Calculated properties

At the r²SCAN level, a Si dangling bond (backed by three C) with added F near the interface of Al2O3 on 4H-SiC(0001) (0.9 Å into the 4H-SiC from interface 1, the Si face, (0001), of 4H-SiC against Al2O3) (remark: one site in one model; the site was built around H, so may be tight; a lower structure may be missing; not checked against measurements) shows a binding energy (positive if bound) relative to interstitial F 4.8 Å into the 4H-SiC (Fermi level at the VBM of 4H-SiC) of 5.87 eV.